1. Ba2CdH6 (I4/mmm), neutral point defect Cd_Ba, supercell size: 36 atoms, reference: pure elements: DFT (PBEsol) defect formation energy 2.73 eV
2. Y3Zn4Al7 (C2/m), Hg substituting for Zn (9-fold site), 1 in 12: r²SCAN+SOC (remark: doubtful: it includes the strain energy of another functional's geometry) substitution energy 0.11 eV
3. NbMo3WAl (Cm): r2SCAN meta-GGA density 10.25 g/cm³, mean nearest-neighbour distance 2.715 Å, lattice parameter a 9.915 Å, unit-cell parameter b 3.167 Å, c-axis lattice parameter 6.451 Å, ∠(a, c) of the conventional cell 109.0 °
4. PtTa2Se6, two-dimensional structure: HSE06 hybrid DFT density of states within about 0.4 eV of the Fermi energy 0.134 states/eV per atom
5. ordered In0.75Ga0.25Te, two-dimensional structure: HSE06 hybrid DFT ionization potential (IP) 5.80 eV
6. SrLa2 (I4/mmm), (1 1 0) face, 7.9 Å thin film: HSE06 hybrid DFT density of states within about 0.2 eV of the Fermi energy 1.075 states/eV per atom
7. SrPt3Si2 (P63/mmc), (10-10) surface, 3.6 Å film: HSE06 hybrid DFT density of states within about 0.2 eV of the Fermi energy 0.552 states/eV per atom
8. PdGaO2 (R-3m), (11-20) face, 8.8 Å thin film: DFT (PBEsol) surface formation energy 1.35 J m-2
9. TeS (P2_12_12_1), point defect Bi_Te (site 2 of 2), 1 out of 16: r²SCAN+D3(BJ) lattice parameter a 6.650 Å, unit-cell parameter b 7.455 Å, c-axis lattice parameter 10.33 Å, average bond length at the dopant site (2 nearest neighbors) 2.564 Å, per-atom volume change ΔV/V0 -1.755 %
10. Nb2Fe (I4/mmm): DFT (PBEsol) minimum optical phonon frequency ω_min at the Γ point (imaginary modes negative) 145.8 cm^-1
11. CrIr (P4/mmm), (1 1 0) face, 16.8 Å thin film: DFT (PBEsol) (remark: doubtful) mean nearest-neighbour distance 2.586 Å, distance between the top and bottom atomic planes of the slab 15.01 Å, shortest interatomic distance 2.537 Å
12. MgYSc2O (P4/mmm), neutral point defect Mg_Y, supercell size: 30 atoms, reference: pure elements: DFT-LDA (remark: doubtful: it includes the strain energy of another functional's geometry) defect formation energy 1.29 eV
13. ordered Cs0.6Li0.4Br (Cm), point defect S_Br (3-fold site), 1 out of 15: GW (G₀W₀@r²SCAN) calculated gap between the highest occupied and lowest unoccupied levels 3.080 eV
14. Ca9Mg9Pd16Au2Si18 (C2/m), distant pair: HSE06 hybrid DFT (remark: doubtful: it includes the strain energy of another functional's geometry) E(pair) − E(isolated defects) 0.028 eV
15. ordered Mg0.5Zn0.5S (Pna2_1), neutral point defect Zn_Mg, supercell size: 32 atoms, reference: pure elements: r²SCAN+D3(BJ) defect formation energy 1.41 eV
16. TiIrO4, (110) film, about 9 Å thick ({100} on the underlying tetragonal axes), with S for the outermost O: rev-vdW-DF2 calculated energy gap 0.00 eV
17. BaSr3Pd (I4mm), (1 0 0) face, 9.1 Å thin film: r²SCAN+SOC density of states within about 0.2 eV of the Fermi energy 0.695 states/eV per atom
18. ordered Sn0.25Ge0.625Si0.125 (Cm): r2SCAN meta-GGA lattice parameter a 13.75 Å, unit-cell parameter b 4.159 Å, c-axis lattice parameter 7.211 Å
19. Tl6SePo2 (C2/m): HSE06 hybrid DFT density of states within about 0.2 eV of the Fermi energy 0.037 states/eV per atom
20. Y2Ge3N4O3, (100) film, about 8 Å thick (on the ordered crystal's own axes), with As for the outermost N: HSE03 calculated energy gap 0.93 eV
21. Sc8SnSb5 (I-4), Pb substituting for Sb (site 1 of 2), 1 in 10: DFT (PBEsol) density of states within about 0.4 eV of the Fermi energy 0.896 states/eV per atom
22. PtNi3Al6 (P3m1), (11-20) surface, 6.1 Å film: SG4 (remark: doubtful) density of states within about 0.2 eV of the Fermi energy 0.496 states/eV per atom
23. ordered Bi2Se0.5Te2.5 (P2/m): HSE06+D3 V/N 33.6 A^3/atom
24. ordered Ta7W0.5Mo0.5 (P4/mmm): MVS density of states within about 0.4 eV of the Fermi energy 1.095 states/eV per atom